First-principles data

| crystal | case | theory | remark | energy of the final state relative to the neutral passivated site alone [eV] |
|---|---|---|---|---|
| trivalent silicon defect bonded to three carbon atoms near the interface of SiO₂ on the polar faces of 4H-SiC | 0.8 Å into the 4H-SiC from interface 1, the Si face, (0001), of 4H-SiC against SiO2, total charge 0, reaction: Si-H → bare Si + H in a nearby bond | r2SCAN meta-GGA | one path at one site in one model; the bonds that change differ from those named; the same calculation in HSE06 missed its lab check | 2.07 |